Calculated properties

Sn3Ge3Si4 (Imm2), -1.5% biaxial strain in the (001) plane; DFT-PBE; theoretical bandgap energy: 0.00 eV
LiInTe2 (P3m1); DFT-HSE06; theoretical Eg (direct): 0.522 eV [experiment: LiInTe2 (chalcopyrite, I-42d): band gap = 1.46 eV]
In2GaAlO6 (P-6m2); DFT-PBEsol (remark: doubtful); harmonic average of the effective mass of holes over crystal directions: 1.820 m₀
K5NaSe3 (P-62m), on the lattice of K5AgSe3; DFT-HSE06; theoretical bandgap energy: 2.12 eV
CoBr2 (P-3m1), spins ferromagnetic; LDA+U (remark: doubtful: the run may have ended in a false, metastable or unconverged electronic or spin state); V/N: 21.3 Å³ per atom
HfZrTi2O8 (Pm), -1% uniaxial strain along [001]; PET-OMAD-S (machine-learned potential); E_strain: 0.207 meV atom⁻¹; uniaxial stress (+ tensile, − compressive): -0.303 GPa
Ba2YCu3O8 (P4/mmm), -1% biaxial strain in the (001) plane; PET-OMat-S (machine-learned potential); V/N: 12.6 Å³ per atom
ZnAl2Se4, nanosheet; SCAN; ionisation energy: 4.93 eV